Calculated properties

CdBr2 (P63mc) by r²SCAN+rVV10 -> shortest Cd–Br distance 2.78 Å
Al₃Mg₆Sr₂ (P-62m) by r2SCAN -> shortest Mg–Al distance 2.79 Å, shortest Sr–Mg distance 3.53 Å
CdNaAs (Pnma) by r2SCAN -> shortest Cd–As distance 2.73 Å, shortest Na–As distance 3.01 Å
Bi₂Rh₃Te₂ (P2₁/c) by r2SCAN -> shortest Rh–Te distance 2.59 Å, shortest Rh–Bi distance 2.75 Å
ZnV₄AsN₂ (P-6m2) by r2SCAN -> shortest V–N distance 2.00 Å, shortest V–As distance 2.54 Å, shortest V–Zn distance 2.73 Å
Y3ZrPt12 (P4/mmm) by r2SCAN -> closest Pt–Pt contact distance 2.82 Å, shortest Zr–Pt distance 2.82 Å, shortest Y–Pt distance 2.88 Å
NaUO(PO4) (C2/c) by r²SCAN+U -> shortest P–O distance 1.54 Å, shortest U–O distance 2.12 Å, shortest Na–O distance 2.26 Å
CsCaInCl6 (P312) by r²SCAN+rVV10 -> shortest In–Cl distance 2.53 Å, shortest Ca–Cl distance 2.72 Å, shortest Cs–Cl distance 3.43 Å
lanthanum sulfide (La₂S₃) (Ia-3) by r²SCAN+rVV10 -> shortest La–S distance 2.87 Å
Cr₅WV₆ (Cmmm) by r2SCAN -> shortest V–Cr distance 2.52 Å, shortest V–W distance 2.59 Å
SrPtAuAl2 (P4/nmm) by r2SCAN -> shortest Pt–Al distance 2.50 Å, shortest Au–Al distance 2.62 Å, shortest Sr–Al distance 3.39 Å
AgCo₂La₆ (Immm) by r2SCAN -> shortest La–Co distance 2.51 Å, shortest La–Ag distance 3.06 Å
AlCuNi₂ (Fm-3m) by r2SCAN -> shortest Ni–Al distance 2.45 Å, shortest Ni–Cu distance 2.45 Å
Cr₃GaN₂ (Cmcm) by r2SCAN -> shortest Cr–N distance 2.01 Å, shortest Ga–Cr distance 2.64 Å
AlIn₄La₅ (P4/mmm) by r2SCAN -> shortest La–Al distance 3.33 Å, shortest La–In distance 3.42 Å
C₄H₁₄N₂O₇S₂Zn (P-1) by r²SCAN+rVV10 -> shortest H–O distance 0.98 Å, shortest N–H distance 1.03 Å, shortest H–C distance 1.09 Å, shortest O–S distance 1.50 Å, shortest Zn–O distance 1.95 Å
AlZrRu₂ (P4/mmm) by r2SCAN -> shortest Ru–Al distance 2.66 Å, shortest Ru–Zr distance 2.77 Å
Cu(SO2)2(PF6)2 (Fdd2) by r2SCAN -> shortest S–O distance 1.43 Å, shortest P–F distance 1.58 Å, shortest Cu–F distance 1.93 Å
CuYSrTeS₂ (Cmcm) by r²SCAN+rVV10 -> shortest Cu–S distance 2.32 Å, shortest Cu–Te distance 2.61 Å, shortest Y–S distance 2.75 Å, shortest Sr–S distance 3.03 Å
tau-boride Ni₂₁Ta₂B₆ by r2SCAN -> shortest Ni–B distance 2.05 Å, closest Ni–Ni contact distance 2.35 Å, shortest Ta–Ni distance 2.42 Å
Au₂Pd₃Cr (Cmmm) by r2SCAN -> shortest Cr–Pd distance 2.70 Å, shortest Pd–Au distance 2.74 Å, closest Au–Au contact distance 2.82 Å
NaCaNpCl6 (P-31c) by r²SCAN+rVV10 -> shortest Ca–Cl distance 2.72 Å, shortest Np–Cl distance 2.75 Å, shortest Na–Cl distance 2.83 Å
TlGd2Cu3S5 (Cmcm) by r2SCAN -> shortest Cu–S distance 2.33 Å, shortest Gd–S distance 2.68 Å, shortest Tl–S distance 3.26 Å
PuLaKBr₆ (P-31c) by r²SCAN+U -> shortest La–Br distance 2.96 Å, shortest Pu–Br distance 3.02 Å, shortest K–Br distance 3.32 Å